DFT results

Q: What does r2SCAN+D3(BJ) give for trigonal calcium nitride Ca<sub>3</sub>N<sub>2</sub>(10-11) (space group P-3m1) (8.9-Å-thick slab)?
A: The calculated minimum direct energy gap is 1.302 eV.
Measurements on bulk Ca3N2 (α, anti-bixbyite, Ia-3) find a band gap of 1.55 eV.

Task: estimate the HSE06 result for rhombohedral zinc tin fluoride ZnSnF<sub>6</sub> (space group R-3).
Answer: calculated minimum direct energy gap 6.248 eV

Q: What does HSE06 give for the (010) surface of SrLaCuSe3 (space group P21/m) (4.1 Å film)?
A: The calculated minimum direct energy gap is 2.853 eV.

Q: What does PBEsol give for the (010) surface of K5H3F2 (space group C2/m) (5.8 Å film)?
A: The calculated minimum direct energy gap is 2.668 eV.

Q: What does HSE06 give for rhombohedral Cd<sub>3</sub>Mg<sub>2</sub>SeTe<sub>4</sub>(11-20) (space group R3m) (9.0-Å-thick slab)?
A: The calculated minimum direct energy gap is 2.469 eV.

Task: estimate the HSE06 result for tetragonal cadmium tin selenide CdSn<sub>4</sub>Se<sub>5</sub>(100) (space group I4/mmm) (8.4-Å-thick slab).
Answer: calculated minimum direct energy gap 1.458 eV

Q: What does HSE06 give for monoclinic Al<sub>2</sub>Ga<sub>2</sub>NP<sub>3</sub>(010) (space group Cm) (7.3-Å-thick slab)?
A: The calculated minimum direct energy gap is 2.460 eV.

Task: estimate the HSE12s result for orthorhombic magnesium cadmium mercury telluride MgCd<sub>2</sub>Hg<sub>2</sub>Te<sub>5</sub>(010) (space group Imm2) (9.2-Å-thick slab).
Answer: calculated minimum direct energy gap 1.854 eV